DFT results

crystal	case	theory	remark	result
pseudomorphic W on clean MgO(100)	2 ML thick	r²SCAN+rVV10	-	work function Φ 4.53 eV; nearest-neighbour distance between first-layer atoms and substrate O atoms 2.34 Å; net atomic charge from Bader analysis, per first-layer atom -0.04 e; absolute Hirshfeld spin moment per atom of the top layer 0.00 Bohr magnetons; d-band center of the top layer relative to the Fermi level -0.04 eV
ZrO$_2$ with the antipolar Pbca structure	in-plane cell vectors of the polar phase's (001) plane scaled by 0% biaxial strain, own orientation of lowest energy	PBEsol	not checked against measurements	total energy relative to the ferroelectric orthorhombic (Pca2_1) film -10.6 meV per formula unit
gaseous TaHF2	name: difluorohydridotantalum	B2GP-PLYP-D3(BJ)//ωB97X-D3(BJ)	not checked against measurements	vertical detachment energy (VDE) of the anion 0.90 eV
Hf$_{0.5}$Zr$_{0.5}$O$_2$, tetragonal, S.G. P42/nmc, 6.25% of cation sites occupied by Si	coherent with the (111) plane of the polar phase at -3% biaxial strain, in its own most stable orientation, one SQS supercell (Hf$_{15}$Zr$_{15}$Si$_2$O$_{64}$)	r²SCAN+rVV10	this method missed its lab check; the monoclinic phase is strongly distorted; the tetragonal cell is distorted, and is tetragonal only on average	ΔE relative to the m-phase film -45.6 meV per formula unit
non-crystalline SiO$_2$ with 4.1 surface OH groups per square nanometer	bis(cyclopentadienyl)ruthenium adsorbed on a full inhibitor layer of bis(dimethylamino)dimethylsilane (bound by SiMe2(NMe2)2 + H* → SiC4H12N* + C2H7N; 2.1 per nm²), 1.45 nm² surface unit cell	HSE06-D3(BJ)//r²SCAN+rVV10	not checked against measurements; one patch of a glass that a learned potential made; the slab has a lower form	E$_{ads}$ of the molecule (negative = bound) -0.77 eV
interstitial H in amorphous In-Ga-Zn-O with an In:Ga:Zn atomic ratio of 3:1:2	simulation cell of 168 atoms, sample ID 6	DD-PBE0	a learned potential made the glass; the activation energy is too high, to judge by measurements; the highest saddle's energy is only estimated; corrected for the glass's own relaxation	long-range migration barrier from the lowest-energy site, charge state +1 1.12 eV
protonolysis channel of the gas-phase TaF₅ + (CH₃)₂NNH₂ reaction leading to Ta(CH₃N(CH₃)NH)F₄ + HF	-	PBE0-D3(BJ)//ωB97X-D3(BJ)	the same calculation in ωB97M-V missed its lab check on activation energies; the saddle lies below the separated products	activation enthalpy at 298 K relative to the separated reactants on the singlet surface -4.7 kJ/mol
the reactant complex of the gas-phase abstraction Ti(N(CH3)2)4 + OH → Ti(CH3NCH2)(N(CH3)2)3 + H2O	doublet	r²SCAN-D4//ωB97X-D3(BJ)	not checked against measurements	ΔH(298 K) relative to separated reactants -219.3 kJ/mol